We ran LDA on In4P3Sb in I-42m and found that its elastic constant C33 is 90.59 GPa, its elastic constant C44 is 40.71 GPa, its Poisson's ratio (Hill average) is 0.294, its Vickers hardness (empirical estimate) is 4.640 GPa, its longitudinal speed of sound in a polycrystal is 4.470 km/s and its transverse speed of sound in a polycrystal is 2.416 km/s.

We ran WC on L12 Ni3Ge (same cell size and shape as Ni3Si) and found that its calculated band gap is 0.0 eV.

We ran PBEsol on hcp Hf in P63/mmc and found that its resistivity times mean free path, ρλ (along c) is 11.29 10⁻¹⁶ Ω m².

We ran GLLB-SC on HfSiC2 in P3m1, #156 and found that its calculated smallest direct gap is 2.509 eV.

We ran PBEsol on NiCuAl in P3m1, #156 and found that its resistivity times mean free path, ρλ (mean over directions) is 8.519 10⁻¹⁶ Ω m², its resistivity times mean free path, ρλ (in the basal plane) is 8.706 10⁻¹⁶ Ω m², its resistivity times mean free path, ρλ (along c) is 8.168 10⁻¹⁶ Ω m², its Poisson's ratio (Hill average) is 0.327, its longitudinal speed of sound in a polycrystal is 5.807 km/s and its transverse speed of sound in a polycrystal is 2.943 km/s.

We ran PBE on AlB2-type niobium diboride in P6/mmm, #191 and found that its density of states within about 0.2 eV of the Fermi level is 0.350 states/eV per atom, its mean Fermi velocity is 8.053 10⁵ m/s, its Drude plasma energy (mean over directions) is 8.431 eV, its Drude plasma energy (in the basal plane) is 8.338 eV, its Drude plasma energy (along c) is 8.614 eV and its resistivity times mean free path, ρλ (mean over directions) is 6.021 10⁻¹⁶ Ω m².

We ran HSE06@PBE on rock-salt calcium sulfide (P = 1 GPa) and found that its calculated smallest direct gap is 4.379 eV. As measured, CaS (NaCl type, Fm-3m) at ambient pressure has a smallest direct gap of 5.34 eV (single crystal, 2 K, direct gap at X point).

We ran revTPSS on NiAl5 in P4/mmm, #123 and found that its density of states within about 0.2 eV of the Fermi level is 0.374 states/eV per atom.